Q: What does r2SCAN give for Al₂K₂O₇Sb₂ (space group P3̄m1) (remark: without LO-TO splitting)?
A: The highest optical phonon frequency at Γ is 1001 cm⁻¹.

Task: estimate the r2SCAN+U result for AsMnO₆Pd (space group C2/c) (remark: without LO-TO splitting).
Answer: highest optical phonon frequency at Γ 691 cm⁻¹

Task: estimate the r2SCAN result for Nb₂PRbS₁₀ (space group Pc) (remark: without LO-TO splitting).
Answer: highest optical phonon frequency at Γ 630 cm⁻¹

Q: What does r2SCAN give for AsBe₂P₃Si₂ (space group C2) (remark: without LO-TO splitting)?
A: The highest optical phonon frequency at Γ is 588 cm⁻¹.

Q: What does r2SCAN+rVV10 give for Ge₃O₉Sb₂ (space group P6₃/m) (remark: without LO-TO splitting)?
A: The highest optical phonon frequency at Γ is 909 cm⁻¹.

Q: What does r2SCAN give for BiCa₂O₆Zr (space group R3) (remark: without LO-TO splitting)?
A: The highest optical phonon frequency at Γ is 656 cm⁻¹.

Q: What does r2SCAN give for MoO₁₂Se₃Y₂ (space group P1̄) (remark: without LO-TO splitting)?
A: The highest optical phonon frequency at Γ is 940 cm⁻¹.

Task: estimate the r2SCAN+rVV10 result for FrI₃Zn (space group Cmc2₁) (remark: without LO-TO splitting).
Answer: highest optical phonon frequency at Γ 197 cm⁻¹

Q: What does r2SCAN give for PZn (space group Pbca) (remark: without LO-TO splitting)?
A: The highest optical phonon frequency at Γ is 463 cm⁻¹.

Q: What does r2SCAN give for Rh2(SO4)3 (space group R-3) (remark: without LO-TO splitting)?
A: The highest optical phonon frequency at Γ is 1206 cm⁻¹.

Q: What does r2SCAN give for hollandite-type BaO₁₂Ru₆ (remark: without LO-TO splitting)?
A: The highest optical phonon frequency at Γ is 710 cm⁻¹.

Task: estimate the r2SCAN result for BiLu₃O₃ (space group C2/m) (remark: without LO-TO splitting).
Answer: highest optical phonon frequency at Γ 552 cm⁻¹